DFT results

At the rev-vdW-DF2 level, the formation of cyclo[C(CH3)(SiCl)CHCHCHCH]* and Cl* from cyclo[C(CH3)(SiCl2)CHCHCHCH]* on the Sc/Si-terminated ScSi(010) slab (bulk axes c < a < b) (remark: this method missed its lab check) shows a forward barrier E_a,fwd, referenced to the adsorbed reactant of 0.30 eV.
According to rev-vdW-DF2, the reaction Ti(CH3NCH2)(N(CH3)2)* → Ti(N(CH3)2)* + CH3NCH2* on Si-terminated TiSi(210) (axes b < c < a) (remark: this method missed its lab check; the saddle has no imaginary mode on a rigid slab) has a forward barrier E_a,fwd, referenced to the adsorbed reactant of 1.34 eV.
According to optB88-vdW//rev-vdW-DF2, the reaction SiH2Cl2* → SiHCl2* + H* on Mo(321) (remark: the same calculation in rev-vdW-DF2 missed its lab check; it probably has a faster way to split; the saddle is mainly another motion than the bond's breaking; further bonds break past the saddle) has a forward barrier E_a,fwd, referenced to the adsorbed reactant of 0.10 eV and a transition-state energy referenced to the vapor-phase reactant of -0.77 eV.
At the rev-vdW-DF2 level, the reaction AlH(hfac)* → Al(hfac)* + H* on Ir(111) (hfac: hexafluoroacetylacetonate) (remark: this method missed its lab check; a bond is so stretched that an adsorbate may be little more than its pieces; the barrier may be far too high, as the path may not begin at the reactant's lowest pose) shows a forward barrier E_a,fwd, referenced to the adsorbed reactant of 0.45 eV.
At the r2SCAN+rVV10//rev-vdW-DF2 level, breakdown of CCN already adsorbed on ruthenium (10-15) into CN* and adsorbed C (remark: the same calculation in rev-vdW-DF2 missed its lab check) shows a forward barrier E_a,fwd, referenced to the adsorbed reactant of 1.17 eV.
According to RPBE//rev-vdW-DF2, scission of SiOH* into OH* and Si* on an Si-terminated Mo3Si(110) surface has a forward barrier E_a,fwd, referenced to the adsorbed reactant of 0.57 eV.
According to r2SCAN+rVV10//rev-vdW-DF2, the reaction Mo(cyclo[CCHCHCHCH])* → Mo* + cyclo[CCHCHCHCH]* on Si-terminated tetragonal MoSi2(112) (remark: the same calculation in rev-vdW-DF2 missed its lab check) has a forward barrier E_a,fwd, referenced to the adsorbed reactant of 3.34 eV.
At the optB88-vdW//rev-vdW-DF2 level, Ti(C2H4)(CH3)Cl2* → Ti(CH3)Cl2* + C2H4* on Al-terminated γ-TiAl(110) (remark: the same calculation in rev-vdW-DF2 missed its lab check) shows a forward barrier E_a,fwd, referenced to the adsorbed reactant of 0.61 eV.
According to RPBE//rev-vdW-DF2, the reaction CH2CNH* → CH2CN* + H* on Si-terminated NiSi2(111) has a forward barrier E_a,fwd, referenced to the adsorbed reactant of 1.50 eV and a transition-state energy referenced to the vapor-phase reactant of 0.37 eV.
According to optB88-vdW//rev-vdW-DF2, SiH3OC(CH3)(CHC(CH3)(O))* → SiH2OC(CH3)(CHC(CH3)(O))* + H* on the Ru/Si-terminated (110) surface of CsCl-type RuSi (remark: the same calculation in rev-vdW-DF2 missed its lab check; a lower, chelated state may have been missed; it probably has a faster way to split) has a forward barrier E_a,fwd, referenced to the adsorbed reactant of 0.29 eV.
According to rev-vdW-DF2, the reaction Ir(acac)(CO)* → Ir(acac)* + CO* on Al/Ir-terminated IrAl(110) (acac: acetylacetonate) (remark: this method missed its lab check; the barrier may be far too high, as the path may not begin at the reactant's lowest pose) has a forward barrier E_a,fwd, referenced to the adsorbed reactant of 0.75 eV.
According to optB88-vdW//rev-vdW-DF2, the reaction CH2OH* → CH2* + OH* on Al/Rh-terminated RhAl(110) (remark: the same calculation in rev-vdW-DF2 missed its lab check) has a forward barrier E_a,fwd, referenced to the adsorbed reactant of 0.49 eV.
At the RPBE//rev-vdW-DF2 level, the reaction cyclo[CCCH2CHCHCHCHCH]* → cyclo[CCCHCHCHCHCHCH]* + H* on Si-terminated IrSi(011) (axes b < a < c) (remark: the barrier may be far too high, as the path may not begin at the reactant's lowest pose) shows a forward barrier E_a,fwd, referenced to the adsorbed reactant of 1.32 eV.
At the rev-vdW-DF2 level, SiHCl2* dissociation to SiCl2* + H* at the (111) surface of rhodium (remark: this method missed its lab check; the saddle is mainly another motion than the bond's breaking) shows a forward barrier E_a,fwd, referenced to the adsorbed reactant of 0.19 eV.
At the RPBE//rev-vdW-DF2 level, cyclo[CH(SiCl3)CHCHCHCH]* -> (Cp)* + SiCl3* on Co/Si-terminated CoSi(100) shows a forward barrier E_a,fwd, referenced to the adsorbed reactant of 1.50 eV and a transition-state energy referenced to the vapor-phase reactant of 1.48 eV.
According to RPBE//rev-vdW-DF2, CCHC* → CHC* + C* on the Si/Ti-terminated C54-TiSi2(131) surface (a < b < c) (remark: the barrier may be too low, as DFT didn't follow the whole path) has a forward barrier E_a,fwd, referenced to the adsorbed reactant of 1.59 eV.
At the optB88-vdW//rev-vdW-DF2 level, the reaction Mo((CH3)3CN)2(N(CH3)2)2(NH3)* → Mo((CH3)3CN)2(N(CH3)2)(NH3)* + N(CH3)2* on Mo/N-terminated β-Mo2N(001) (remark: the same calculation in rev-vdW-DF2 missed its lab check; the program warned about an electronic state) shows a forward barrier E_a,fwd, referenced to the adsorbed reactant of 0.76 eV.
According to optB88-vdW//rev-vdW-DF2, the reaction HCHO* → HCO* + H* on Si-terminated MnP-type RhSi(011) (axes b < a < c) (remark: the same calculation in rev-vdW-DF2 missed its lab check) has a forward barrier E_a,fwd, referenced to the adsorbed reactant of 0.98 eV and a transition-state energy referenced to the vapor-phase reactant of -0.63 eV.
At the rev-vdW-DF2 level, the reaction AlH3(N(CH3)3)* → AlH2(N(CH3)3)* + H* on Al-terminated RuAl(100) precovered with 22.3 Ru per nm² (1.07 nm² cell) (remark: this method missed its lab check on clean surfaces' barriers; a bond is so stretched that an adsorbate may be little more than its pieces; the program warned about an electronic state; a pose with a barely broken bond is lower; an adsorbed state may be short-lived; it may split as it lands; the layer is metastable) shows a forward barrier E_a,fwd, referenced to the adsorbed reactant of 0.11 eV.
According to RPBE//rev-vdW-DF2, the reaction Co(iPr-amd)* → Co(CH3CH(CH2)NC(CH3)NCH(CH3)CH3)* + H* on Co(0001) (iPr-amd: N,N'-diisopropylacetamidinate) has a forward barrier E_a,fwd, referenced to the adsorbed reactant of 1.21 eV.
At the RPBE//rev-vdW-DF2 level, the conversion of Al(N(CH3)2)(acac)* to Al(acac)* plus N(CH3)2* on an Al3Sc(111) slab with a mixed Al/Sc top layer (acac: acetylacetonate) shows a forward barrier E_a,fwd, referenced to the adsorbed reactant of 0.97 eV.
According to optB88-vdW//rev-vdW-DF2, the reaction AlH(N(CH3)3)* → Al(N(CH3)3)* + H* on Pt(111) (remark: the same calculation in rev-vdW-DF2 missed its lab check; a pose with a barely broken bond is lower; the saddle is mainly another motion than the bond's breaking) has a forward barrier E_a,fwd, referenced to the adsorbed reactant of 0.04 eV.
According to rev-vdW-DF2, the bond-breaking step that turns adsorbed CHNH into adsorbed HCN plus hydrogen adatom on Hf/N-terminated HfN(100) (remark: this method missed its lab check; the program warned about an electronic state) has a forward barrier E_a,fwd, referenced to the adsorbed reactant of 1.40 eV.
At the rev-vdW-DF2 level, the reaction CHCCHO* → CHCCO* + H* on Cu(111) (remark: this method missed its lab check) shows a forward barrier E_a,fwd, referenced to the adsorbed reactant of 1.17 eV and a transition-state energy referenced to the vapor-phase reactant of -0.60 eV.
According to r2SCAN+rVV10//rev-vdW-DF2, the reaction CpH* → (Cp)* + H* on Al/Co-terminated CoAl(110) (remark: the same calculation in rev-vdW-DF2 missed its lab check; the slab's lower magnetic state isn't used) has a forward barrier E_a,fwd, referenced to the adsorbed reactant of 0.93 eV and a transition-state energy referenced to the vapor-phase reactant of -1.46 eV.
At the optB88-vdW//rev-vdW-DF2 level, AlCl2I* → AlCl2* + I* on the Al-terminated Al3Ti(110) surface (remark: the same calculation in rev-vdW-DF2 missed its lab check) shows a forward barrier E_a,fwd, referenced to the adsorbed reactant of 0.09 eV and a transition-state energy referenced to the vapor-phase reactant of -2.09 eV.
According to rev-vdW-DF2, the reaction CH3CCHC(CH2)O* → CH3CCHCCH2* + O* on Al-terminated θ-CuAl2(001) (remark: this method missed its lab check) has a forward barrier E_a,fwd, referenced to the adsorbed reactant of 0.99 eV.
According to RPBE//rev-vdW-DF2, the surface reaction CH3CH(a) → CH3(a) + CH(a) on ZrSi2(021) terminated by Si (cell with c < a < b) has a forward barrier E_a,fwd, referenced to the adsorbed reactant of 2.06 eV.
According to optB88-vdW//rev-vdW-DF2, Ta(CH3NCH2)* → Ta* + CH3NCH2* on the Al-terminated (110) surface of Al3Ta (remark: the same calculation in rev-vdW-DF2 missed its lab check) has a forward barrier E_a,fwd, referenced to the adsorbed reactant of 1.55 eV.
According to rev-vdW-DF2, SiH2F2* → SiH2F* + F* on the Si-terminated CoSi2(111) surface (remark: this method missed its lab check) has a forward barrier E_a,fwd, referenced to the adsorbed reactant of 0.87 eV and a transition-state energy referenced to the vapor-phase reactant of 0.65 eV.
According to r2SCAN+rVV10//rev-vdW-DF2, SiHI* → SiI* + H* on the Si-terminated NbSi2(10-12) surface (remark: the same calculation in rev-vdW-DF2 missed its lab check) has a forward barrier E_a,fwd, referenced to the adsorbed reactant of 0.03 eV.
According to r2SCAN+rVV10//rev-vdW-DF2, the SiFCH3* → CH3* + SiF* step on the Ni-terminated (100) facet of δ-Ni2Si, indexed with b < a < c (remark: the same calculation in rev-vdW-DF2 missed its lab check) has a forward barrier E_a,fwd, referenced to the adsorbed reactant of 0.67 eV.